amorphous InGaZnO4, O atom (bonded to 1 In and 3 Zn; 2.83 Å from the defect) at an O vacancy holding two H (charge +2; as one H on metal and a hydroxyl; the missing O was bonded to 3 In; nearest metals In at 2.0 Å, In at 2.1 Å, In at 2.3 Å, Zn at 3.1 Å and In at 3.2 Å); r²SCAN (remark: such values missed their lab check; a learned potential made the glass); C_Q (e²qQ/h) of ¹⁷O: -1.25 MHz; asymmetry parameter of the nuclear quadrupole interaction: 0.53